Calculated properties

| Compound | Symmetry | Case | Functional | Remark | Ionization energy [eV] |
|---|---|---|---|---|---|
| EuMoO4F | P21/c | (001) surface, ending in O over F (out of OF), O (out of OF) and Mo, from the bulk band edges | DFT-HSE06 | - | 9.78 |
| (110)-oriented tetragonal manganese tetrafluoride surface | I4₁/a | outermost layer half a plane of F, subsurface half a plane of F, F and F, from the bulk band edges | r²SCAN+U | - | 11.35 |
| (100)-oriented orthorhombic perovskite TbRhO₃ surface | - | outermost layer 2 O, subsurface Tb, from the bulk band edges | DFT-HSE06 | 4f levels left out | 5.65 |
| (0001)-oriented rhombohedral LaIr₃Si₇ surface | R3̄c | outermost layer 3 Si, subsurface Ir₃Si, from the bulk band edges | DFT-HSE06 | - | 5.12 |
| (101̄0)-oriented hexagonal chromium disilicide surface | - | outermost layer half a plane of Si, subsurface Cr, from the bulk band edges | DFT-HSE06 | - | 4.63 |
| C5H10N7NaO2 | P-1 | (010) surface, ending in H over O, from the bulk band edges | DFT-HSE06 | - | 7.55 |
| SrAgVO4 | P21/m | (001) surface, ending in O over Ag and V, from the bulk band edges | DFT-HSE06 | - | 7.50 |
| 4H-SrMnO3 | P63/mmc | (10-12) surface, ending in half a plane of O over Mn, from the bulk band edges | DFT-HSE06 | - | 6.96 |
| (100)-oriented monoclinic Ba₂MgAl₂As₄ surface | C2/m | outermost layer As, subsurface Al, from the bulk band edges | r²SCAN+rVV10 | - | 4.26 |
| (111)-oriented monoclinic Y₂FeCrO₆ surface | P2₁/c | outermost layer O, subsurface 3 O, from the bulk band edges | DFT-HSE06 | - | 6.68 |
| (011)-oriented monoclinic CaGeSiO₅ surface | C2/c | outermost layer O, subsurface 2 O and CaO, from the bulk band edges | DFT-HSE06 | - | 8.16 |
| (310)-oriented monoclinic chromium tetrafluoride surface | C2/c | outermost layer F, subsurface F and 2 F, from the bulk band edges | r²SCAN+U+rVV10 | - | 9.35 |
| CaCu3Ti4O12 | Im-3 | (110) surface, ending in 2 O over O, from the bulk band edges | DFT-r2SCAN | - | 6.33 |
| (101̄)-oriented monoclinic SrMgCo₂F₈ surface | P2/m | outermost layer F, subsurface F and 2 F, from the bulk band edges | r²SCAN+U | - | 6.76 |
| (111)-oriented orthorhombic Ba₂SnS₃F₂ surface | Pnma | outermost layer 2 S, subsurface half a plane of Sn, half a plane of S and Sn, from the bulk band edges | DFT-HSE06 | - | 6.85 |
| (100)-oriented orthorhombic Ba₃As₄ surface | Fdd2 | outermost layer As, subsurface As and 3 Ba, from the bulk band edges | DFT-HSE06 | - | 3.38 |
| (001)-oriented tetragonal Hf₂NiRuSb₂ surface | I4̄2d | outermost layer Hf₂Sb₂, subsurface NiRu, from the bulk band edges | DFT-HSE06 | - | 3.96 |
| PbAl2O4 | Ama2 | (010) surface, ending in half a plane of O over Pb, from the bulk band edges | DFT-HSE06 | - | 7.33 |
| Ag2SnTe2Se | Cmc21 | (100) surface, ending in Te over Ag, from the bulk band edges | DFT-HSE06 | - | 5.29 |
| (001)-oriented triclinic BaRe₂O₈·H₂O surface | P1̄ | outermost layer 2 H, subsurface 2 O, from the bulk band edges | DFT-r2SCAN | - | 7.41 |
| (100)-oriented monoclinic Ba₅Si₈O₂₁ surface | C2/c | outermost layer O, subsurface Ba, from the bulk band edges | DFT-r2SCAN | - | 6.47 |
| (101̄1)-oriented trigonal SrSbAsO₆ surface | P312 | outermost layer 2 O, subsurface Sb, from the bulk band edges | DFT-r2SCAN | - | 7.64 |
| (001)-oriented orthorhombic SrCa₃Sn₂ surface | Pmc2₁ | outermost layer Sr, subsurface Ca, from the bulk band edges | DFT-r2SCAN | - | 2.16 |
| ScPSe2S2 | P-1 | (011) surface, ending in Se over S, P and Sc, from the bulk band edges | DFT-HSE06 | - | 6.92 |
| (100)-oriented orthorhombic PrSiP₃ surface | Pna2₁ | outermost layer 2 P, subsurface Si, from the bulk band edges | DFT-r2SCAN | 4f levels left out | 4.70 |
| (101̄1)-oriented rhombohedral DyZnPO surface | R3̄m | outermost layer Zn, subsurface P and O, from the bulk band edges | DFT-HSE06 | 4f levels left out | 4.08 |
| (100)-oriented tetragonal LaMnSbO surface | P4/nmm | outermost layer LaMnSbO, subsurface LaMnSbO, from the bulk band edges | DFT-r2SCAN | - | 3.58 |
| (010)-oriented monoclinic tantalum pentoxide surface | C2/m | outermost layer Ta₂O₅, subsurface Ta₂O₅, from the bulk band edges | DFT-r2SCAN | - | 6.95 |
| (101̄4)-oriented rhombohedral Ba₃Mn₂IrO₉ surface | R3̄m | outermost layer 2 O, subsurface Ba, from the bulk band edges | DFT-HSE06 | - | 4.97 |
| (001)-oriented orthorhombic dicalcium cuprate surface | Immm | outermost layer O, subsurface Ca, from the bulk band edges | DFT-r2SCAN | - | 3.27 |
| vacancy-ordered double perovskite Cs2TeBr6 | Fm-3m | (110) surface, ending in half a plane of Br over Cs2TeBr2, from the bulk band edges | DFT-HSE06 | - | 6.71 |
| layered perovskite potassium tetrafluoromanganate(II) | - | (001) surface plane, outermost layer F, subsurface K, from the bulk band edges | DFT-HSE06 | - | 4.94 |